Simulation summary

Co2Ti3 in P4/mmm
functional: DFT (PBEsol)
remark: doubtful
mean density of states in a window of roughly ±0.4 eV centred on E_F: 1.107 states/eV per atom

V2TaSi6 in C222, (001) facet, 6.4 Å slab
functional: HSE06 hybrid DFT
remark: doubtful: it includes the strain energy of another functional's geometry
surface energy γ: 2.44 J/m^2